DFT results

unsupported c-HfO2(111) film (P-43m, 5 cation layers), at +1.5% biaxial strain, bare, held to its symmetry / r2SCAN+rVV10 (remark: not checked against measurements; keeps its phase only while its symmetry is held) / average Bader charge per cation in cation layer 1 from the P+ surface: 2.67 e / average Bader charge per cation in cation layer 2 from the P+ surface: 2.69 e / average Bader charge per cation in cation layer 3 from the P+ surface: 2.69 e / average Bader charge per cation in cation layer 4 from the P+ surface: 2.69 e / average Bader charge per cation in cation layer 5 from the P+ surface: 2.67 e
isolated slab with 5 metal-atom layers built from bulk P21/c ZrO2 in the (111) orientation, with 2 × (O replaced by NH) on each face per 49 Å² cell / r2SCAN+rVV10 (remark: not checked against measurements) / average Bader charge per cation in cation layer 1 from each surface, both sides averaged: 2.59 e / average Bader charge per cation in cation layer 2 from each surface, both sides averaged: 2.66 e / average Bader charge per cation in cation layer 3 from each surface, both sides averaged: 2.67 e
isolated slab with 6 metal-atom layers built from bulk P21/c Hf0.5Zr0.5O2 in the (100) orientation, Hf and Zr in alternate planes, in-plane lattice relaxed, with areas as cut, bare / r2SCAN+rVV10 (remark: not checked against measurements) / average Bader charge per cation in cation layer 1 from each surface, both sides averaged: 2.57 e / average Bader charge per cation in cation layer 2 from each surface, both sides averaged: 2.65 e / average Bader charge per cation in cation layer 3 from each surface, both sides averaged: 2.66 e
10-cation-layer free-standing (110) slab of NaCl-type MgO (Fm-3m), 2×2 cell, with 3 H2O taken up on each face per 50 Å² cell / r2SCAN+rVV10 (remark: not checked against measurements; sensitive to the arrangement of H) / average Bader charge per cation in cation layer 1 from the higher-E_vac surface: 1.67 e / average Bader charge per cation in cation layer 2 from the higher-E_vac surface: 1.67 e / average Bader charge per cation in cation layer 3 from the higher-E_vac surface: 1.67 e / average Bader charge per cation in cation layer 4 from the higher-E_vac surface: 1.67 e / average Bader charge per cation in cation layer 5 from the higher-E_vac surface: 1.67 e / average Bader charge per cation in cation layer 6 from the higher-E_vac surface: 1.67 e
free-standing (110)-cut membrane of rutile-structured GeO2 (P42/mnm) comprising 4 cationic layers, in-plane lattice relaxed, with areas as cut, bare / r2SCAN+rVV10 (remark: not checked against measurements) / average Bader charge per cation in cation layer 1 from each surface, both sides averaged: 2.52 e / average Bader charge per cation in cation layer 2 from each surface, both sides averaged: 2.59 e
(100)-oriented freestanding β-Ga2O3 (C2/m) film 6 cation layers thick, indexed on a 12.2 × 3.0 × 5.8 Å cell, 2×1 cell, with 1 H2O taken up on each face per 35 Å² cell / r2SCAN+rVV10 (remark: not checked against measurements) / average Bader charge per cation in cation layer 1 from each surface, both sides averaged: 1.93 e / average Bader charge per cation in cation layer 2 from each surface, both sides averaged: 1.96 e / average Bader charge per cation in cation layer 3 from each surface, both sides averaged: 1.96 e
self-supporting (112)-cut sheet of tetragonal anatase (I41/amd) TiO2 made up of 6 layers of cations, with 1 × (O replaced by NH) on each face per 29 Å² cell / r2SCAN+rVV10 (remark: not checked against measurements) / average Bader charge per cation in cation layer 1 from each surface, both sides averaged: 2.21 e / average Bader charge per cation in cation layer 2 from each surface, both sides averaged: 2.35 e / average Bader charge per cation in cation layer 3 from each surface, both sides averaged: 2.36 e